harmonic transition-state theory on optB88-vdW//rev-vdW-DF2 predicts that the reaction SiBr4* → SiBr3* + Br* on Mo(321) (remark: the same calculation in rev-vdW-DF2 missed its lab check on barriers; it probably has a faster way to split; no saddle, as the path falls straight to the products; a reactant or product has no intact minimum) has a log10 of the reverse rate constant in s⁻¹ at 300 °C, per site at unit coverages of 0.7.

harmonic transition-state theory on RPBE//rev-vdW-DF2 predicts that the reaction Ru(EtCp)2* → Ru(cyclo[C(CH2CH3)CCHCHCH])(EtCp)* + H* on Ru(10-15) (remark: the barrier may be too low, as DFT didn't follow the whole path) has a log10 of the reverse rate constant in s⁻¹ at 300 °C, per site at unit coverages of -8.1 and a log10 of the probability of reaction per surface impingement from the gas at 300 °C of -6.0.